Simulation summary

We ran mBEEF on epsilon-Fe (+2.4% [11-20]/[1-100] shear strain) and found that its density of states N(E) averaged over approximately EF ± 0.2 eV is 1.139 states/eV per atom, its mean magnitude of the group velocity on the Fermi surface is 3.740 10⁵ m/s, its E(ε) − E(0) is 3.147 meV atom⁻¹ and its shear component of the stress tensor is 4.824 GPa.

When post-perovskite ZnGeO₃ is calculated with HSE, the formation enthalpy is -1.51 eV/atom.